Compound; Space group; System; Method; Bader charge of the Si atom in charge state +2 [e]; Bader charge of the Si atom in charge state 0 [e]
tetragonal ordered Mg0.5Zn0.5Se; P-4m2; Si(Zn), alloy with ordered site occupancies; r²SCAN+rVV10; 2.22; 0.84